Calculated properties

Compound; Space group; System; Theory; Remark; Result
TS2, oxidation of In-As by H₂O₂ in water, cluster In(OH)₂(H₂O)-AsH₂ (model of InAs); -; "no further explicit waters, etchant at 1 mol/L, multistep oxidation; at this point: 2 H transfers"; B3LYP-D4/C-PCM; -; "In-As distance (bond to the leaving group) 2.640 Å; magnitude of the imaginary frequency 1147 cm-1"
an O vacancy near the interface of HfO2 on Si(001); -; 1.0 Å into the amorphous HfO2 from interface 2, the lower (001) face of Si against HfO2, total charge 0, reaction: the O vacancy + H2 → 2 H on its cations; RPBE + transition-state theory with a kT/h prefactor; "one path at one site in one model; the H2 is bound to the site; may include a change elsewhere in the stack; not checked against measurements"; "log10 of the zero-point-corrected reverse rate per second (at 125 °C) 0.2; log10 of the zero-point-corrected reverse rate per second (at 400 °C) 5.7"
Al; Fm3̄m, No. 225; Mg-O pair (Mg on Al's site and interstitial O), separated by 3.34 Å, 2 host atoms adjacent to both, 4 Al around O, 108-site supercell; RPBE on rescaled r²SCAN geometries; "not checked against measurements; may not be converged with the k-mesh"; binding energy (positive if they attract) -0.018 eV
surface-bound AlHF₂ on aluminum-terminated Ni₂Al₃(101̄1); -; -; optB88-vdW//rev-vdW-DF2; the same calculation in rev-vdW-DF2 missed its lab check on binding energies; "harmonic free energy of adsorption at 10 Pa (200 °C) -1.12 eV; harmonic free energy of adsorption at 10 Pa (300 °C) -0.85 eV; harmonic free energy of adsorption at 10 Pa (400 °C) -0.59 eV"
monoclinic ZrO2; P21/c; Os on Zr's site, charge +3, spin 1/2, about C1 symmetry, nucleus: Zr with 7 O at 2.04 to 2.30 Å, 3.48 Å from the atom with the most spin; hybrid DFT (HSE06); -; "net spin on the atom (in its Voronoi cell) 0.005 electrons; net s spin on the atom (in its PAW sphere) 0.002 electrons; net p spin on the atom (in its PAW sphere) 0.001 electrons; net d spin on the atom (in its PAW sphere) 0.002 electrons"
borophosphosilicate glass (Si₂₈B₆P₄O₇₅, B:P:Si = 3:2:14); -; reaction Si-O + CH3OH → Si-OCH3 + H-O of one molecule with one Si-O bond, at one 1.64 Å bond picked for a low product, with the attacked Si bonded to 4 O, and the leaving O to 1 P and 1 Si at an angle of 137° to the bond, in the product; r²SCAN+rVV10; the glass is a bond-switching model; "Bader charge of the attacked Si 3.26 e; Bader charge of the leaving O -1.44 e; Bader charge of the molecule's O -1.39 e; Bader charge of the transferred H 0.68 e"
H interstitial in amorphous In-Mg-O (In:Mg = 5:1); -; 145-atom supercell, sample 6; DFT (r2SCAN); "a learned potential made the glass; not checked against measurements"; "mean energy over all O sites, relative to the most stable form found (charge +1) 1.16 eV; standard deviation of the energy over all O sites (charge +1) 0.42 eV"
Cs single atom + V_S(top) in free-standing 1T-ZrS₂ monolayer; -; -; RPBE on r²SCAN+rVV10 geometries; not checked against measurements; "barrier to pass through the sheet from where it lands (from above) 5.19 eV; barrier to pass through the sheet from where it lands (from below) 5.31 eV"
the transition state of the gas-phase abstraction GeCl4 + GeH3 → GeCl3 + GeH3Cl; -; doublet path; ωB97X-D3(BJ); -; "magnitude of the imaginary frequency 350 cm-1; Ge-Ge distance (additional bond between the two reactants) 4.83 Å; Ge-Ge Mayer bond order (additional bond between the two reactants) 0.13; total Hirshfeld charge on the first reactant's atoms -0.12 e; net spin population on the first reactant's atoms 0.47"
non-crystalline HfO₂ carrying 6.7 fluorine atoms per nm² of surface; -; P atom (bonded to 3 H, and to Hf of the surface) of intact adsorbed PH3, coverage 0.84 × 10¹⁴ cm⁻²; r²SCAN ΔSCF on r²SCAN+rVV10 geometries; "not checked against measurements; one small patch, and a learned potential made the glass; the surface is metastable, as it has a lower form; a bond of the surface opens"; "core-level P 2p3/2 binding-energy shift (relative to P bonded to 3 H in gaseous PH3) 0.24 eV; initial-state part of the P 2p3/2 shift (relative to P bonded to 3 H in gaseous PH3) 1.59 eV; final-state (screening) part of the P 2p3/2 shift (relative to P bonded to 3 H in gaseous PH3) -1.35 eV"
the reaction Al(N(CH3)2)3* → Al(N(CH3)2)2* + N(CH3)2* on Al/Ni-terminated NiAl(110) precovered with 2.4 acac per nm²; -; 1.64 nm² cell, acac: acetylacetonate; harmonic transition-state theory on RPBE//rev-vdW-DF2; "may be too fast, as any rise to the separated fragments isn't counted; the reactant is unbound in this method, so this means little"; "log10 of the forward rate constant in s⁻¹ (200 °C) 5.1; log10 of the forward rate constant in s⁻¹ (300 °C) 6.5; log10 of the forward rate constant in s⁻¹ (400 °C) 7.4"
C; Fd-3m; Mg on C's site next to O on C's site, charge 0, spin 1, about Cs symmetry; DD-PBE0 on HSE06 geometries; "such values missed their lab check; the ground state is unsure; not corrected for spin contamination"; "zero-field splitting D (spin-spin part only) -2854 MHz; size of the zero-field splitting E (spin-spin part only) 239 MHz"